First-principles data

Within HSE06 ΔSCF on r2SCAN+rVV10 geometries, a Sn atom (in a molecule with no bond to the surface; bonded to 4 N) of intact adsorbed Sn(NMe2)4 on trimethylsilylated α-cristobalite SiO2(101) (2.4 OSiMe3/nm², 2.4 OH/nm²) (0.61 nm⁻² coverage) (remark: not checked against measurements; one of several forms of this termination; at best metastable, as a reacted form is lower) is found to have a Sn 3d5/2 XPS shift relative to Sn bonded to 4 N in tetrakis(dimethylamido)tin vapor of -0.27 eV.
Within PBEsol ΔSCF on r2SCAN+rVV10 geometries, a Sn atom (in I3Sn; bonded to 3 I, and to 2 O of the surface) of the adsorbed product of the step O-H* + SnI4 → O-SnI3* + HI on hydroxylated wurtzite ZnO(0001) with a bridging OH density of 5.6 × 10¹⁴ cm⁻² (0.92 nm⁻² coverage) (remark: not checked against measurements; the slab has an unscreened polarization field; the product may have lower forms; less sure, as electrons probably drifted into a level that the hole pulls down) is found to have a Sn 3d5/2 binding energy shift relative to Sn bonded to 4 I in gas-phase SnI4 of -3.50 eV.